Within WC, Cd3STe2 in Imm2 (-3% biaxial strain in the (001) plane, other dimensions held) is found to have an electron effective mass of 0.08 mₑ.
Within DD-RSH-CAM, HfZr3O8 in I-42m (+1.5% biaxial strain in the (100) plane) is found to have a calculated band gap E_g of 6.7 eV.